Computed values

orthorhombic LiEuPSe4 (#40) was studied in DFT-PBEsol, where its near-Fermi-level density of states (DOS, window half-width ≈ 0.4 eV) equals 1.285 states/eV per atom, its spin polarization near the Fermi level equals 95.84 % and its maximum atom-resolved spin moment equals 6.779 Bohr magnetons.